{"formula": "substitutional iron (Fe_In) near the interface in an amorphous HfO2-on-In3GaZn2O8 stack, both layers amorphous", "case": "layer: amorphous In3GaZn2O8, distance from interface 2: 0.7 Å, bonded atoms: 6 O", "xc": "HISS", "remark": "one site in one model; shallow levels aren't counted; includes a wider rearrangement of the stack", "stable charge with the Fermi level at the VBM of amorphous In3GaZn2O8 [e]": 2, "stable charge with the Fermi level at the CBM of amorphous In3GaZn2O8 [e]": -1}